Calculated properties

Compound; Case; Theory; Remark; Result
single interstitial Al atom in a-TeO₂; charge +3 e, most stable site in each amorphous cell, cell-averaged; r2SCAN; "this method missed its lab check; a learned potential made the glass"; NN distance around Al 1.76 Å
gaseous SeH(SMe); name: hydrido(methanethiolato)selenium; B2GP-PLYP-D3(BJ)//ωB97X-D3(BJ); not checked against measurements; "ionisation energy (vertical) 9.12 eV; adiabatic ionisation energy 8.23 eV; adiabatic electron affinity 0.65 eV; negative-ion vertical detachment energy 1.89 eV"
low-density a-InGaZnO₄ model with ρ = 4.75 g·cm⁻³; "O atom (bonded to 2 In and 2 Zn; 3.77 Å from the defect) at an O vacancy holding one H (charge +1; as H on metal; the missing O was bonded to 2 In, 1 Ga and 1 Zn; nearest metals Zn at 2.1 Å, Ga at 2.2 Å, In at 2.6 Å, In at 2.7 Å and Ga at 3.3 Å)"; LAK on r2SCAN geometries; "such values missed their lab check; a learned potential made the glass"; NQCC C_Q for ¹⁷O 2.59 MHz
amorphous indium zinc oxide with an atomic In:Zn ratio of 1:3; "Zn atom (neighbours O at 2.01, 2.02, 2.02 and 2.11 Å; H at 1.80 Å; nearest metal Zn at 2.77 Å; 1.8 Å from the defect) at interstitial H (charge 0; as H on metal; nearest metals Zn at 1.8 Å, Zn at 1.8 Å, Zn at 2.4 Å, Zn at 3.0 Å and Zn at 3.1 Å)"; LAK on r2SCAN geometries; "a learned potential made the glass; the structure isn't a minimum in HSE06; the isotropic part lacks core polarization; this form is never the stable one in HSE06"; "isotropic HFCC of ⁶⁷Zn -14.7 MHz; principal ⁶⁷Zn hyperfine coupling constant of smallest magnitude -1.3 MHz; ⁶⁷Zn hyperfine principal value (intermediate in magnitude) -16.3 MHz; largest-magnitude principal component of the zinc-67 hyperfine interaction -26.4 MHz"
SiF₃–CH₃ + HF·H₃O⁺ (aqueous Si–C cleavage, low-k OSG cluster model); microsolvated by 3 additional H2O, c(preassociated etchant) = 1 mol/L, associative path; ωB97M-V/C-PCM//B3LYP-D4; this method missed its lab check; "G(reactant complex) − G(separated reactants) at 25 °C 42.7 kJ/mol; Gibbs free energy change at 25 °C from the separated reactants to transition state 1 (Si-F bond-forming step) 67.3 kJ/mol; relative Gibbs energy of the intermediate adduct (25 °C, separated reactants taken as zero) 64.3 kJ/mol; Gibbs energy of the second transition state relative to the separated reactants (Si-O forms, Si-C breaks and H transfer, 25 °C) 165.1 kJ/mol; Gibbs free energy change from the separated reactants to the product complex at 25 °C -26.1 kJ/mol"
loss of a C atom from CHC* to the Ni/Si-terminated NiSi(111) surface, leaving CH* + C*; -; optB88-vdW//rev-vdW-DF2; "the same calculation in rev-vdW-DF2 missed its lab check; the saddle has no imaginary mode on a rigid slab; the surface itself rearranges; the barrier may be too low, as DFT didn't follow the whole path"; activation energy (Ea) relative to the adsorbed reactant state 1.57 eV
isolated neutral K–Nb diatomic system; lowest-energy electronic solution found, classical scattering integral over the repulsive part of the pair potential, K impact on Nb at rest, energy as E_lab; scalar-relativistic r2SCAN; not checked against measurements; "nuclear stopping cross-section Sn(E) at E = 142 eV 247 eV Å²; nuclear stopping cross-section Sn(E) at E = 426 eV 443 eV Å²; nuclear stopping cross-section Sn(E) at E = 1421 eV 756 eV Å²; nuclear stopping cross-section Sn(E) at E = 4263 eV 1090 eV Å²"
interstitial O at the coincidence interface of Si-terminated CoSi2(111) with bcc Ta(110); 1 solute per 1.22 nm², 5:8 surface unit cell match, twist angle 24.7°, Ta strain 0.5% and -1.5%; RPBE; "the same calculation in r2SCAN missed its lab check; an idealized interface, with no sites tried inside the Ta; the conductor would break within itself first"; solute-induced change in the work of separation per solute atom in the Rice-Wang model, solute on the Ta side after fracture (negative = embrittling) -1.60 eV
HfO₂ (polar orthorhombic Pca2₁) doped with Mg on 3.12% of the cation sublattice and charge-balanced by vacancies on 1.56% of O sites; (001) film, +3% biaxial strain, Hf₃₁MgO₆₃ SQS cell, single domain, axis 1 = long axis, axis 3 ∥ P (fluorite reference); r2SCAN+rVV10; not checked against measurements; "elastic constant C44 81 GPa; elastic constant C55 49 GPa; elastic constant C66 92 GPa"
gas-phase reaction AlHBr2 → AlBr2 + H; -; a collision-limit estimate on r2SCAN-D4//PBE0-D3(BJ) with Lindemann falloff; not checked against measurements; lg(k_upper / s⁻¹) at 300 °C, 100 Pa of N₂ -16.9
gaseous MnI; name: manganese monoiodide; PBE0-D3(BJ)//ωB97X-D3(BJ); not checked against measurements; "ionisation energy (vertical) 7.63 eV; adiabatic ionisation energy 7.56 eV; adiabatic electron affinity 1.37 eV"
Σ21 (4-21)[11-2] symmetric tilt grain boundary in bcc Nb; -; r2SCAN + Landauer transport; this method missed its lab check; "specific resistance 0.575 fΩ m²; 1 − T̄ (T̄ = mean electron transmission probability) 52.1 %; Landauer G/A 0.9064 ×10¹⁵ S/m²"
the gas-phase dissociative ionization e⁻ + MoO2Cl(OiPr) → MoO2Cl⁺ + OiPr + 2 e⁻; -; ωB97M-V//ωB97X-D3(BJ); not checked against measurements; reaction threshold energy from thermochemistry at 0 K 13.63 eV
second transition state in the aqueous cleavage of the Si-H bond of Si(OSiH3)2(SiH3)-H (a cluster model of silicon's native oxide) by OH⁻; "3 further explicit waters, etchant at 1 mol/L, associative path; at this point: Si-H breaks and 2 H transfers"; B3LYP-D4/C-PCM; -; "interatomic distance r(Si-H) for the bond to the departing group 2.696 Å; imaginary-mode frequency νi (magnitude) 644 cm^-1"
interstitial O at the Σ9 (221)[11̄0] STGB in RuAl (CsCl type); one solute per 0.80 nm² of boundary area; PBEsol; not checked against measurements; segregation energy of the most favorable segregation site, with respect to an interstitial site in bulk RuAl (negative for binding) -1.31 eV
Si; B-S pair (B_Si–S_Si), charge +1, C3v symmetry, local vibrational mode: the only one, 2-fold degenerate; r2SCAN; -; ¹¹B→¹⁰B isotope shift of the harmonic frequency for the defect's B atom 26.4 cm^-1
gaseous AlBr2I; 10 Pa in a N₂ background of 100 Pa; unimolecular rate theory on r2SCAN-D4//PBE0-D3(BJ); the same calculation in ωB97M-V missed its lab check on main-group rates; "log₁₀ k_uni,tot (s⁻¹), upper bound for one-step decomposition at T = 100 °C -30.2; log₁₀ k_uni,tot (s⁻¹), upper bound for one-step decomposition at T = 200 °C -21.2; log₁₀ k_uni,tot (s⁻¹), upper bound for one-step decomposition at T = 300 °C -15.5; log₁₀ k_uni,tot (s⁻¹), upper bound for one-step decomposition at T = 400 °C -11.5"
PtS₂ on GaS (antiparallel heterobilayer, AbbA CbA stacking); stacking listed bottom to top, anions in uppercase, layers strained to a common in-plane lattice constant; r2SCAN+rVV10; not checked against measurements; "valence band maximum with respect to the top-side vacuum level, at 0.23 of the Γ→K distance -6.305 eV; layer-projected weight of the valence band maximum (VBM) on layer 1 from the bottom 48 %; layer-projected weight of the valence band maximum (VBM) on layer 2 from the bottom 52 %; EC − E_vac (vacuum above, CBM at k = Γ + 0.46(M − Γ)) -4.648 eV; CBM weight on layer 1 from the bottom 3 %; CBM weight on layer 2 from the bottom 97 %"
amorphous indium gallium oxide with an atomic In:Ga ratio of 1:5; "O atom (neighbours Ga at 1.86 Å (which has 4 O), Ga at 1.93 Å (4 O), Ga at 1.94 Å (4 O); 2.1 Å from the defect) at an O vacancy (charge +2; the missing O was bonded to 3 Ga; nearest metals Ga at 2.0 Å, Ga at 2.2 Å, Ga at 2.3 Å, Ga at 3.2 Å and Ga at 3.9 Å)"; r2SCAN; "not checked against measurements; a learned potential made the glass; without the cell's charged background, about 0.2 eV higher per unit of positive charge; with the core hole its sign may differ"; "initial-state O 1s core-level shift (CLS) from the mean O binding energy in the defect-free film 0.90 eV; O 1s BE shift (initial state only, same atom, defective minus pristine) 1.31 eV"
4H-SiC; O-F pair (O_C–Fᵢ), lowest-energy structure taken separately for each charge; r2SCAN; not checked against measurements; "defect relaxation volume for q = 0 11.0 Å^3; biaxial strain coefficient of the formation energy, (001) plane, tensile strain positive, charge state q = 0 -235 meV/%; dE_f/dε for uniaxial stress ∥ [100] (ε > 0 in tension, q = 0, min. over orientations) -132 meV/%; maximum ∂E_form/∂ε over orientations, uniaxial tension along [100] with lateral relaxation, charge state 0 -18 meV/%"
the gas-phase dissociative electron attachment e⁻ + Nb(NtBu)H3 → NbH3 + NtBu⁻; -; ωB97M-V//ωB97X-D3(BJ); "not checked against measurements; unsure, as CCSD(T) disagrees; a structure keeps a stray imaginary mode"; reaction threshold energy from thermochemistry at 0 K 5.49 eV
SiCl₃CH₃ on Ni(111); -; r2SCAN+rVV10//rev-vdW-DF2; the same calculation in rev-vdW-DF2 missed its lab check; "E_ads (negative if bound) -0.62 eV; formation energy ΔEf with respect to gaseous CH₄, SiH₄, HCl and H₂ -3.11 eV"
BPSG with an atomic ratio B:P:Si = 3:2:14 (modeled as Si₂₈B₆P₄O₇₅); reaction B-O + NH3 → B-NH2 + H-O of one molecule with one B-O bond, avg. over 3 typical bond sites; PBE0-D3(BJ) on r2SCAN+rVV10 geometries; "barely checked against measurements; the glass is a bond-switching model; probably about 0.2 eV too low, to judge by coupled cluster on molecules"; relative TS energy ΔETS (w.r.t. the gas-phase reactant and guest-free glass) 0.98 eV
tetragonal (P42/nmc) Hf₀.₅Zr₀.₅O₂ co-doped with Gd on 12.5% and Si on 6.25% of the cation sites, with compensating vacancies on 3.12% of the O sites; cell and ions relaxed to zero stress, single Hf₁₃Zr₁₃Gd₄Si₂O₆₂ SQS cell; r2SCAN+rVV10; "not checked against measurements; the tetragonal cell is distorted, and is tetragonal only on average"; "smallest pseudocubic lattice constant 5.083 Å; intermediate axis length of the pseudocubic unit cell 5.132 Å; longest cell edge in the pseudocubic setting 5.152 Å"